DFT results

compound & case & functional & remark & result \\
\hline
a-HfO$_2$ (6.7 OH/nm²) & O atom (in ClOS; bonded to S, and to Hf of the surface) of reacted SOCl2 (split into ClO2S (with O from the slab, on Hf) and Cl (on Hf)), adsorbate coverage of 0.84 per nm² & HSE06 ΔSCF on r2SCAN+rVV10 geometries & its lab check passed, but had no case like this; one small patch, and a learned potential made the glass; other products may be lower & O 1s binding energy (referenced to the vacuum level of the adsorbate-free surface, calibrated to one measured line) 536.41 eV; XPS chemical shift of O 1s from the substrate component 2.06 eV \\
a-InGaZnO$_4$ (6.9 OH/nm²) & surface O atom (bonded to H and Ga, and to Zr of the adsorbate; donating an H bond to O; 1.1 Å below the adsorbate-free surface's top heavy atom) beside intact adsorbed ZrCp(NMe2)3, adsorbate coverage of 0.86 per nm² & PBEsol ΔSCF on r2SCAN+rVV10 geometries & its lab check passed, but had no case like this; one small patch, and a learned potential made the glass; the surface is metastable, as it has a lower form; at best metastable, as a reacted form is lower & O 1s binding energy (referenced to the vacuum level of the adsorbate-free surface, calibrated to one measured line) 536.29 eV; XPS chemical shift of O 1s from the substrate component 1.64 eV \\
hydroxylated wurtzite ZnO(0001), with 5.6 bridging OH per nm² & surface O atom (bonded to 3 Zn, and to Zn of the adsorbate; level with the adsorbate-free surface's top heavy atom) beside the adsorbed product of the step O-ZnEt* + O3 → O-Zn(CH2CH2-OOOH)* (earlier: ZnEt2 binds at O-H and loses Et as C2H6), coverage 0.92 per nm² & PBEsol ΔSCF on r2SCAN+rVV10 geometries & its lab check passed, but had no case like this; the slab has an unscreened polarization field; the slab's own field lowers the top's lines by roughly 0.2 eV against the substrate's; the product may have lower forms & O 1s binding energy (referenced to the vacuum level of the adsorbate-free surface, calibrated to one measured line) 532.91 eV; XPS chemical shift of O 1s from the substrate component -0.61 eV \\
clean α-Al$_2$O$_3$(0001) & surface O atom (bonded to 3 Al, and to P of the adsorbate; level with the adsorbate-free surface's top heavy atom; one of 3 alike) beside reacted PCl3 (split into P (on O) and 3 × Cl (on Al)), adsorbate coverage of 0.73 per nm² & HSE06 ΔSCF on r2SCAN+rVV10 geometries & its lab check passed, but had no case like this; other products may be lower & O 1s binding energy (referenced to the vacuum level of the adsorbate-free surface, calibrated to one measured line) 537.27 eV; XPS chemical shift of O 1s from the substrate component 2.03 eV \\
amorphous SiO2 with 4.1 OH per nm² & surface O atom (bonded to Si, and to Si of the adsorbate; 0.4 Å below the adsorbate-free surface's top heavy atom) beside the adsorbed product of the step O-H* + Si2H6 → O-SiH3* + SiH4, coverage 0.69 per nm² & PBEsol ΔSCF on r2SCAN+rVV10 geometries & its lab check passed, but had no case like this; one small patch, and a learned potential made the glass; the surface is metastable, as it has a lower form; the product may have lower forms & O 1s binding energy (referenced to the vacuum level of the adsorbate-free surface, calibrated to one measured line) 538.07 eV; XPS chemical shift of O 1s from the substrate component -0.09 eV \\
Si(100)-(2×1) with every dimer capped by one OH and one H, the OH groups aligned on one side of the row & surface O atom (bonded to H and Si, and to Hf of the adsorbate; donating an H bond to O; level with the adsorbate-free surface's top heavy atom) beside intact adsorbed HfBr4, adsorbate coverage of 0.85 per nm² & HSE06 ΔSCF on r2SCAN+rVV10 geometries & its lab check passed, but had no case like this & O 1s binding energy (referenced to the vacuum level of the adsorbate-free surface, calibrated to one measured line) 537.23 eV \\
Ru(0001), with a full layer of H in fcc hollows & O atom (in C9H24NO3Si, which has no bond to the surface; bonded to C and Si; one of 3 alike) of reacted (3-aminopropyl)triethoxysilane (turned into C9H24NO3Si (with H from the slab, with no bond to the surface)), coverage 0.63 per nm² & RPBE ΔSCF on r2SCAN+rVV10 geometries & its lab check passed, but had no case like this; other products may be lower; the hole is probably overscreened in this small cell & O 1s core-level binding energy (CLBE, Fermi-level reference, aligned to one measured peak) 533.43 eV \\
OH-terminated anatase TiO$_2$(001) (4.7 terminal OH nm⁻²) & O atom (in C2F3O2; bonded to C, and to Ti of the surface) of the adsorbed product of the step OH* + CF3COOH → O2CCF3* + H2O, adsorbate coverage of 0.78 per nm² & r2SCAN ΔSCF on r2SCAN+rVV10 geometries & its lab check passed, but had no case like this; the real surface's full reconstruction is left out; the product may have lower forms & O 1s binding energy (referenced to the vacuum level of the adsorbate-free surface, calibrated to one measured line) 537.75 eV; XPS chemical shift of O 1s from the substrate component 2.09 eV; initial-state contribution to the O 1s core-level shift relative to the substrate peak 0.72 eV; final-state relaxation term in BE(O 1s) − BE(substrate O 1s) 1.37 eV \\
p(2×1)-O/Mo(110) (0.5 ML, threefold hollow) & O atom (bonded to Mo, and to 3 Mo of the surface) of intact adsorbed MoO2Cl2, adsorbate coverage of 0.89 per nm² & RPBE ΔSCF on r2SCAN+rVV10 geometries & its lab check passed, but had no case like this; partly dissociated, with a bond stretched by over 18% & O 1s core-level binding energy (CLBE, Fermi-level reference, aligned to one measured peak) 530.77 eV \\